compound  symmetry  method  result
monoclinic MoAgF8  P21, no. 4  r2SCAN+U  formation energy from the elements -2.16 eV atom⁻¹
rhombohedral PdCoCs2F6  R-3m, no. 166  r2SCAN+U  largest atomic magnetic moment 2.64 Bohr magnetons; μ0M 0.14 T; min(E_non-FM) − EFM -62 meV per magnetic atom